Calculated properties

cubic Cd4H5F3 [P-43m]
functional: PBE
remark: doubtful: it includes the strain energy of another functional's geometry
excess enthalpy over a mechanical mixture of Fm-3m CdF2 and Fm-3m CdH2: -10.34 meV per atom